First-principles data

| Compound | Symmetry | Case | experiment | Method | Remark | Refractive index at 589 nm with excitons |
|---|---|---|---|---|---|---|
| Mg2SSe | R-3m | - | - | HSE06+BSE | - | 2.608 |
| Ge<sub>3</sub>O<sub>8</sub>Zn<sub>2</sub> | C2/m, no. 12 | - | - | HSE06+BSE | - | 1.956 |
| ordered Sc<sub>0.25</sub>Ga<sub>0.25</sub>Al<sub>0.5</sub>N | P2/m, no. 10 | - | - | HSE06+BSE | - | 2.667 |
| Sr3Sc2O5S | P4/mmm | +2.25% biaxial strain in the (001) plane | - | HSE06+BSE | - | 2.277 |
| ordered K<sub>0.5</sub>Rb<sub>0.5</sub>IO<sub>3</sub> | Pm, no. 6 | - | - | HSE06+BSE | - | 2.049 |
| KTO | Pm-3m, no. 221 | uniaxial strain ∥ [110]: +1% | unstrained KTaO3 (cubic perovskite, Pm-3m): refractive index = 2.24 (single crystal, paraelectric phase) | HSE06+BSE | - | 2.384 |
| CaIInS | R3m, no. 160 | - | - | G0W0+BSE | - | 2.615 |
| hafnium germanate | I4<sub>1</sub>/amd, no. 141 | - | - | HSE06+BSE | - | 2.058 |
| seifertite (silica) | - | - | SiO2 (quartz, P3121): refractive index = 1.54 (at 633 nm) | HSE06+BSE | - | 1.795 |
| K2NiF4-type Ca2SiO4 | I4/mmm | +4.5% shear strain between [001] and [100] | unstrained Ca2SiO4 (larnite): refractive index = 1.715 (at 589 nm, single tabulated value) | HSE06+BSE | - | 1.967 |
| YLuO3 | Pnma | +4.5% biaxial strain in the (001) plane, other dimensions held | - | HSE06+BSE | - | 2.092 |
| magnesium germanium nitride | R-3m, no. 166 | (10-10) plane strained biaxially by -3%, remaining dimensions unchanged | - | HSE06+BSE | - | 2.425 |
| ScIn2AlN4 | R-3m | - | - | HSE06+BSE | - | 2.793 |
| Ca<sub>3</sub>SSe<sub>2</sub> | P-3m1, no. 164 | pressure: 2 GPa | - | HSE06+BSE | - | 2.500 |
| BrCaNSr | P6<sub>3</sub>mc, no. 186 | with the lattice vectors of SrCaNI | - | G0W0+BSE | doubtful: the result may have an error that comes from the set-up or the analysis | 2.351 |
| Al3PAs2 | P3m1 | at 3 GPa | - | HSE06+BSE | - | 3.223 |